Simulation summary

crystal  case  theory  density of states N(E) averaged over approximately EF ± 0.2 eV [states/eV per atom]
Ta2W3Mo2  (10-11) film, about 11 Å thick (on the ordered crystal's own axes), with Nb for the outermost Ta  hybrid DFT (HSE06)  0.565